When triclinic Ag1 I3 Mn1 O9 (space group #2) is calculated with r²SCAN+rVV10, the nearest neighbours (I–O) is 1.81 Å, the nearest neighbours (Mn–O) is 2.06 Å and the nearest neighbours (Ag–O) is 2.26 Å.
When V3RuRh4 (space group Amm2) is calculated with r2SCAN, the nearest neighbours (V–Rh) is 2.61 Å and the nearest neighbours (V–Ru) is 2.63 Å.